## OH-terminated m-HfO₂(001) (7.6 bridging OH nm⁻²), N atom (in C9H24HfN3; bonded to 2 C and Hf, and to Hf of the surface) of the adsorbed product of the step O-H* + Hf(NEtMe)4 → O-Hf(NEtMe)3* + HNEtMe, at a coverage of 0.95/nm²
r2SCAN+rVV10 results
remark: the product may have lower forms
shortest bond length N-C: 1.47 Å
longest bond length N-C: 1.49 Å
bond length N-Hf: 2.19 Å
bond length N-Hf (to the surface): 2.44 Å
height above the adsorbate-free surface's top heavy atom: 1.3 Å

## silicon (space group Fd-3m) with a substitutional tellurium concentration of 1.5×10²¹ atoms/cm³ (3.12 at.%), regularly spaced neutral dopants, constrained to the pristine r2SCAN cell, no SO coupling
TASK on r2SCAN geometries results
remark: the same calculation in HSE06 missed its lab check
computed change in the band gap (undoped host with as many electrons in jellium): -0.067 eV
optical effective mass (undoped host with as many electrons in jellium): 0.359 m_e
unscreened plasma energy (undoped host with as many electrons in jellium): 3.45 eV

## the gas-phase dissociative ionization e⁻ + Zr(MeCp)Me(OMe) → Zr(MeCp)Me + OCH3⁺ (rearranged) + 2 e⁻
r2SCAN-D4//ωB97X-D3(BJ) results
remark: not checked against measurements
thermochemical threshold energy at 0 K: 12.34 eV

## gaseous SeO2Cl2, name: dichlorodioxoselenium
ωB97M-V//ωB97X-D3(BJ) results
Cl 3p share of the extra electron's orbital in the relaxed anion: 48 %
O 2p share of the extra electron's orbital in the relaxed anion: 24 %
Se 4s share of the extra electron's orbital in the relaxed anion: 15 %
Se 4p share of the extra electron's orbital in the relaxed anion: 10 %
root-mean-square radius of the extra electron's orbital in the relaxed anion: 2.2 Å

## amorphous In₂O₃ (a-In₂O₃), O atom (neighbours In at 2.10 Å (which has 5 O), In at 2.15 Å (6 O), In at 2.26 Å (6 O)), undefected host, quenched structure no. 2, broadening width 1 eV, energies corrected to reproduce the experimental peak in ZnO
r2SCAN with a full core hole results
remark: such values missed their lab check; a learned potential made the glass
onset of the O K-edge absorption (where the cross-section reaches 0.25 Mb): 530.77 eV
centroid of the O K-edge absorption (over 528 to 548 eV): 537.82 eV
peak energy of the O K-edge absorption (1st of 3 peaks): 532.9 eV
peak energy of the O K-edge absorption (2nd of 3 peaks): 537.4 eV
peak energy of the O K-edge absorption (3rd of 3 peaks): 543.7 eV

## amorphous HfO₂ on single-layer WSe₂, Hf atom (bonded to 7 O at 1.99 to 2.26 Å; 2.2 Å into the amorphous HfO2 from the interface) in a stack
PBEsol ΔSCF on HSE06+D3(BJ) geometries results
remark: atoms' shifts narrowly missed their lab check; one small model of the interface; the frozen core made Hf's shifts 21% too large in test molecules
core-level Hf 4f binding-energy shift (relative to the mean line inside the amorphous HfO2): 0.06 eV
initial-state part of the Hf 4f shift (relative to the mean line inside the amorphous HfO2): 0.10 eV
final-state (screening) part of the Hf 4f shift (relative to the mean line inside the amorphous HfO2): -0.04 eV

## bare Ru(0001), ordered monolayer of the alkyne C20H38 (R-C≡CH → RCC* + ½ H2, R = octadecyl), 5.29 molecules per nm², 1 per cell
r2SCAN+rVV10 on rev-vdW-DF2 geometries results
remark: this kind of calculation missed its lab check; such changes were mostly too negative
change in work function on coating: -1.51 eV

## HfO₂/Si(001), O atom (bonded to 3 Hf at 2.10 to 2.14 Å; 3.4 Å from the defect's centre; 2.3 Å into the amorphous HfO2 from the interface) at a Si dangling bond (backed by three Si) with P in place of the Si (charge 0; 0.5 Å into the Si from the interface) in a stack
r2SCAN ΔSCF on HSE06 geometries results
remark: atoms' shifts narrowly missed their lab check; one small model of the interface
core-level O 1s binding-energy shift (relative to the mean line inside the amorphous HfO2 without the defect): -0.09 eV